DFT results

| Crystal | Case | Theory | Remark | BE (positive if bound) vs. 2 separate interstitial F 5.8 Å into a-In2O3, EF set at the a-In2O3 VBM [eV] | EB (bound if positive) relative to 2 separate interstitial F atoms at 5.8 Å in a-In2O3, for EF = E_midgap(a-In2O3) [eV] | Binding energy (positive if bound) relative to 2 separate atoms of interstitial F 5.8 Å into the amorphous In2O3, Fermi level at the CBM of amorphous In2O3 [eV] |
|---|---|---|---|---|---|---|
| near-interfacial V_O defect containing 2 added F atoms, a-HfO2 on a-In2O3 | 1.3 Å into the amorphous In2O3 from interface 1 | r2SCAN meta-GGA | one site in one model; a nearby site is lower; a lower state of another sort isn't counted; a lower structure may be missing; not checked against measurements | -0.64 | 1.23 | 1.23 |